Calculated properties

Compound & Space group & System & Functional & Remark & Result \\
\hline
Bi$_4$LaK$_5$Te$_{10}$ & No. 12 & - & a fit to the RPA's screening (on r2SCAN's bands) & - & inverse range of the screening 1.11 Å⁻¹ \\
Hg$_2$GeTe$_4$ & No. 82 & (102) facet & r2SCAN+rVV10 & - & surface energy 0.43 J/m² \\
Cu$_3$BaO$_4$ & No. 65 & (121) facet & r2SCAN+U+rVV10 & - & surface energy 1.05 J/m² \\
Ga$_8$C$_3$N$_4$ & No. 166 & - & r2SCAN & - & density 6.02 g/cm³; energy above competing phases 293 meV/atom; cohesive energy 4.37 eV/atom; states at Fermi level 0.08 per eV per atom \\
AlMg$_2$LiO$_4$ & No. 65 & - & r2SCAN & - & bulk modulus 164 GPa \\
Hf$_5$As$_4$ & No. 12 & - & r2SCAN & - & density 10.84 g/cm³; cohesive energy 5.66 eV/atom; states at Fermi level 0.397 per eV per atom \\
FeNi$_7$O$_8$ & No. 225 & - & r2SCANh & - & formation energy -1.47 eV per atom \\
WTiC$_2$ & No. 194 & - & r2SCAN & - & formation energy -0.38 eV per atom \\
TiWRe2 & Fm-3m & (211) surface & PBEsol & - & surface energy 3.73 J/m² \\
Zr$_4$ScN & No. 15 & - & r2SCAN & - & formation energy -0.66 eV per atom \\
Sc2Ta3Hg2C4 & P-3m1 & (0001) surface & PET-MAD, on structures that it relaxed and DFT didn't & on (0001), nearest to Hg & barrier to splitting gaseous H2O by a learned potential, which relaxed the structures 1.21 eV; barrier to splitting adsorbed H2O by a learned potential, which relaxed the structures 1.45 eV; transition-state energy for splitting H2O by a learned potential, which relaxed the structures 1.21 eV \\
Zr$_4$CN & No. 109 & - & r2SCAN & - & volume 16.7 Å³ per atom \\
Ba2Pa2Hf2N7 & P-4m2 & - & r2SCAN+rVV10 & the magnetic order is undecided & net magnetic moment 0.08 μB per atom \\
AlMgBO$_4$ & No. 1 & - & r2SCAN & - & formation energy -2.99 eV per atom \\
NdPrLi$_2$Te$_4$ & No. 10 & - & r2SCAN & 4f moments left out & net magnetic moment 0.00 μB per atom \\
Nb$_2$CuNa$_3$Sb$_2$O$_{12}$ & No. 2 & - & r2SCAN & - & density 4.72 g/cm³; energy above competing phases 30 meV/atom; cohesive energy 5.06 eV/atom \\
GaSCl & P3c1 & (10-12) surface & r2SCAN+D4 & - & surface energy 0.33 J/m² \\
TaSi$_2$N$_4$ & No. 194 & - & r2SCAN & - & largest atomic moment 0.28 μB; magnetisation 0.00 T; lead of parallel spins over the best other order -46 meV per magnetic atom \\
Co$_2$LaGe$_2$ & No. 139 & - & r2SCAN & - & mean surface energy of the equilibrium shape 1.25 J/m²; flatness of the equilibrium shape 1.45; elongation of the equilibrium shape 1; sphericity of the equilibrium shape 0.91; formation energy of a 5 nm particle -0.357 eV per atom \\
Co8Si & I4/mmm & - & r2SCAN & - & formation energy -0.05 eV per atom \\
LaPd6ThSe4S4 & P23 & (211) surface & RPBE & - & adsorption energy of CO by RPBE -0.99 eV \\
Cd$_4$Au & No. 87 & - & r2SCAN+rVV10 & - & formation energy -0.08 eV per atom \\
Sc$_7$NiS$_6$ & No. 148 & - & r2SCAN & - & formation energy -1.88 eV per atom \\
ReTe$_3$ & No. 107 & - & r2SCAN+rVV10 & - & formation energy -0.01 eV per atom \\
VNbC & No. 156 & - & r2SCAN & - & bulk modulus 228 GPa \\
InCsTe$_2$ & No. 15 & - & r2SCAN+rVV10 & - & net magnetic moment 0.00 μB per atom \\
Be$_4$PoSe$_3$ & No. 6 & - & HSE06 & - & calculated band gap 1.91 eV \\
NbKTe$_2$ & No. 187 & - & r2SCAN+rVV10 & - & density 5.77 g/cm³; cohesive energy 3.97 eV/atom \\
BiPd$_2$La$_2$ & No. 127 & - & r2SCAN & - & formation energy -0.97 eV per atom \\
CoFeTi & No. 74 & (101) facet & r2SCAN & - & surface energy 2.64 J/m² \\
Re$_3$W$_2$O$_2$N$_8$H$_5$ & No. 1 & - & r2SCAN+rVV10 & - & bulk modulus 159 GPa \\
GaZn$_3$S$_4$Cl & No. 82 & - & r2SCAN+rVV10 & - & formation energy -1.00 eV per atom \\